Formula & Case & Method & Remark & ⟨d$_{bond}$⟩ in cation layer 1 from the higher-E$_{vac}$ face [Å] & ⟨d$_{bond}$⟩ in cation layer 2 from the higher-E$_{vac}$ face [Å] & ⟨d$_{bond}$⟩ in cation layer 3 from the higher-E$_{vac}$ face [Å] & ⟨d$_{bond}$⟩ in cation layer 4 from the higher-E$_{vac}$ face [Å] & ⟨d$_{bond}$⟩ in cation layer 5 from the higher-E$_{vac}$ face [Å] & ⟨d$_{bond}$⟩ in cation layer 6 from the higher-E$_{vac}$ face [Å] \\
\hline
unsupported (011) nanosheet comprising 8 cationic layers of m-Hf$_{0.5}$Zr$_{0.5}$O$_2$ (P21/c) & hafnium and zirconium occupying alternate planes, 3 HCl added to each face of the 38 Å² cell & r2SCAN+rVV10 & not checked against measurements; some molecules are loosely bound and turn easily; sensitive to the arrangement of H & 2.183 & 2.126 & 2.131 & 2.130 & 2.130 & 2.132 \\